Calculated properties

Task: estimate the r2SCAN, of the electrons alone, at long wavelengths result for LiNO3 (lithium nitrate) (space group #167).
Answer: index of refraction 1.600 and optical anisotropy Δn 0.265
As measured, it has a refractive index of 1.735 (at 589 nm, in the basal plane).

Q: What does r2SCAN+rVV10 give for Na2PdF4 (space group P21/c)?
A: The wavenumber of the softest optical phonon is 73 1/cm, the highest zone-centre vibrational frequency including the LO shift is 584 1/cm, the combined spectral width of the hyperbolic regions is 201 1/cm and the lowest IR-active phonon frequency is 171 1/cm.

Task: estimate the r2SCAN meta-GGA result for Li1 Mo6 S8 (space group #148).
Answer: spin polarization of the current (negative for minority spin) 0.0 %, lowest intraband plasma frequency over all polarization directions 1.69 eV, plasma frequency maximized over polarization directions 2.01 eV, resistivity–MFP product 33.7 10⁻¹⁶ Ω m², ρ × λ (best axis) 28.0 10⁻¹⁶ Ω m² and highest ρλ among the transport axes 37.5 10⁻¹⁶ Ω m²

Task: estimate the HSE06 hybrid DFT result for BaMg2Sb2 (space group I4/mmm).
Answer: calculated VBM–CBM gap 0.9 eV

Task: estimate the PET-MAD, anharmonic (SCPH), on a structure that the potential relaxed and DFT didn't result for BPO4 (boron phosphate) (space group #82) (temperature: 300).
Answer: static frequency of the softest supercell mode at 300 K from SCPH with an MLIP 86 1/cm, static ω of the softest cell-doubling phonon (T = 300 K, SCPH, ML potential) 93 1/cm, lowest static optical phonon frequency at Γ, if that mode is polar (SCPH, ML potential, 300 K) 229 1/cm, σ^A(300 K) from SCPH using an ML potential 0.20, F_vib(300 K, SCPH, MLIP) 104.5 meV per atom and temperature above which the structure is dynamically stable by SCPH with a machine-learning interatomic potential 0.0 K

Task: estimate the r2SCAN meta-GGA result for Al3 Ca2 Mg1 (space group #194).
Answer: calculated VBM–CBM gap 0.0 eV

Q: What does r2SCAN meta-GGA give for SrOsO3 (space group Pm-3m)?
A: The ρ is 8.71 g/cm3, the energy relative to the most stable decomposition products is 101 meV per atom, the cohesive energy is 5.59 eV/atom and the DOS at EF is 0.18 per eV per atom.

Task: estimate the r2SCAN, from the Fermi surface result for Mo2 P1 V1 (space group #121).
Answer: ⟨ħω_p⟩ 2.22 eV

Q: What does r2SCAN+rVV10 give for As1 Cd2 I2 Li1 (space group #119)?
A: The volume is 33 Å3/atom.

Task: estimate the r2SCAN meta-GGA result for ordered Sn0.5Ge0.5Te (space group #123).
Answer: calculated VBM–CBM gap 0.0 eV

Task: estimate the linear response in PBEsol result for Nb2CP (space group P63/mmc).
Answer: electron-phonon interaction constant λ 0.39

Q: What does HSE06 hybrid DFT give for Lu1 Te2 Tl1 (space group #166)?
A: The calculated VBM–CBM gap is 1.0 eV.

Q: What does DFT (PBEsol) give for La1 Pt2 Si2 Th1 (space group #187)?
A: The formation energy from the elements is -1.1 eV/atom.

Q: What does HSE06 hybrid DFT give for CsTeF5 (cesium pentafluorotellurate(IV)) (space group #1)?
A: The calculated VBM–CBM gap is 6.8 eV.

Task: estimate the r2SCAN meta-GGA result for ScAl3O3N2 (space group R3m).
Answer: formation energy from the elements -2.7 eV/atom

Q: What does r2SCAN+rVV10 give for Cd2 Cu1 I5 (space group #11)?
A: The VB1–VB2 splitting at the VBM is 0.48 eV, the smallest vertical gap to the next band up among states near the conduction band edge is 0.00 eV, the smallest energy separation to the next band among states near the valence band maximum is 0.38 eV, the lightest in-plane hole effective mass is 0.49 m0 and the ratio of largest to smallest in-plane hole effective mass is 102.5.

Q: What does r2SCAN meta-GGA give for Au2 In1 Li1 (space group #225)?
A: The volume is 18 Å3/atom.

Task: estimate the r2SCAN meta-GGA result for BaN2 (barium pernitride) (space group #71).
Answer: ρ 4.54 g/cm3, energy relative to the most stable decomposition products 128 meV per atom and cohesive energy 4.41 eV/atom

Q: What does r2SCAN+rVV10 give for Ca5 O2 Sb2 (space group #123)?
A: The me* is 0.27 m0.

Q: What does r2SCAN+rVV10 with independent particles and HSE06's gap give for Ba1 Cu2 O2 (space group #141)?
A: The electronic contribution to the relative permittivity at the independent-particle level is 5.08, the variation of the optical absorption onset with polarisation is 0.65 eV, the maximum theoretical power conversion efficiency (PCE) of a solar absorber layer 500 nm thick is 7.1 % and the optical absorption coefficient α at 589 nm is 0.00 per μm.

Q: What does rev-vdW-DF2 give for N1 Pt1 Sr1 (space group #131)?
A: The ρ is 8.78 g/cm3, the energy relative to the most stable decomposition products is -18 meV per atom and the DOS at EF is 0.31 per eV per atom.

Task: estimate the r2SCAN meta-GGA result for Nb2 Ti1 (space group #139).
Answer: formation energy from the elements 0.1 eV/atom

Q: What does r2SCAN meta-GGA give for SrPd2Ge2 (space group I4/mmm)?
A: The volume is 20 Å3/atom.

Task: estimate the r2SCAN meta-GGA result for Ge3 La1 V1 (space group #194).
Answer: maximum on-site magnetic moment 1.59 μB, magnetic polarization J 0.00 T, magnitude of the spin polarization at the Fermi level 0.0 % and lowest energy among non-FM spin configurations, referenced to FM -140 meV per magnetic atom